ordered Mg0.5Zn0.5Se (Pmn2_1, no. 31) by DFT-PBEsol => shear modulus (Hill average) 16.38 GPa, Young's modulus (Hill average) 43.55 GPa, Poisson's ratio (Hill average) 0.329, longitudinal speed of sound in a polycrystal 3.714 km/s, transverse speed of sound in a polycrystal 1.874 km/s
Fe5NiGa2 (I4/mmm, no. 139), -3% biaxial (100) strain at constant perpendicular cell length by PBEsol+DMFT => calculated band gap 0.0 eV
ordered Mg0.5Zn0.5S (P3m1, no. 156), (0001) biaxial strain, ε = +1.2% by DFT-PBEsol => energy relative to the unstrained cell 1.795 meV/atom, mean in-plane stress, positive in tension 1.347 GPa
Gd3GaO (Pm-3m, no. 221) by DFT-PBEsol (remark: not the ground state) => net moment 4.2 μB/atom
MnNi (P4/mmm, no. 123), constrained to the MnCu lattice by DFT-PBEsol => net moment 0.0 μB/atom
TiTaWPt (P4mm, no. 99) by N12-SX => calculated band gap 0.0 eV
Hf2AlC (R3m, no. 160) by DFT-r2SCAN => density of states within about 0.2 eV of the Fermi level 0.273 states/eV per atom, mean Fermi velocity 5.730 10⁵ m/s
Ga4PAs2Sb (P-4m2, no. 115) by DFT (LDA) => lowest optical phonon at the zone centre (negative if imaginary) 52.53 cm⁻¹
MgTiO3 (Cmc2_1, no. 36) by DFT-PBEsol => energy of formation -3.0 eV/atom; vs experiment: MgTiO3 (R-3): formation enthalpy = -1571.8 kJ/mol (298 K)
Hf4AgZnN2 (P-6m2, no. 187) by r2SCAN+SOC (remark: doubtful: it includes the strain energy of another functional's geometry) => energy of formation -1.0 eV/atom
Li3NbO4 (I4/mmm, no. 139), (110) biaxial strain, ε = +0.75% by DFT-r2SCAN => energy relative to the unstrained cell 0.740 meV/atom, mean in-plane stress, positive in tension 1.777 GPa
BaCd3O4 (Cmmm, no. 65) by MACE-MPA-0 (machine-learned potential) => energy of formation -1.4 eV/atom
Cd5Cu (P4/mmm) by LDA (VWN) => calculated band gap 0.0 eV
Li2LaBiTe4 (P2/m) by DFT-r2SCAN => mean electronic relative permittivity 10.07, long-wavelength refractive index (mean over directions) 3.173
Ga3AlAs2P2 (Cmm2) by DFT-r2SCAN => lowest optical phonon at the zone centre (negative if imaginary) 89.11 cm⁻¹, mean lattice thermal conductivity at 300 K 34.69 W/(m K), mean lattice thermal conductivity at 300 K with a single isotope of each element 35.50 W/(m K)
PdNi2In (P4/mmm, no. 123) by DFT-PBEsol => longitudinal speed of sound in a polycrystal 5.029 km/s, transverse speed of sound in a polycrystal 2.514 km/s, elastic Debye temperature 351.6 K